First-principles data

chalcopyrite BeSiAs2 (I-42d) / r²SCAN+rVV10 / net magnetic moment μ 0.0 Bohr magnetons per atom
NaNbO₃ (Pnma) / r2SCAN / net magnetic moment μ 0.0 Bohr magnetons per atom
Sb₃AsO₆ (P1̄) / HSE06+D3 / net magnetic moment μ 0.0 Bohr magnetons per atom
AgNpO4 (P21/c) / r2SCAN / net magnetic moment μ 0.0 Bohr magnetons per atom
Ti10Cd2PbB16 (Immm) / r2SCAN / net magnetic moment μ 0.0 Bohr magnetons per atom
Y₂₃AgAl₈O₄₈ (Pm) / r2SCAN / net magnetic moment μ 0.0 Bohr magnetons per atom
orthorhombic CaHfO₃ / r²SCAN+rVV10 / net magnetic moment μ 0.0 Bohr magnetons per atom
Ta5W2C5 (P4/nmm) / r2SCAN / net magnetic moment μ 0.0 Bohr magnetons per atom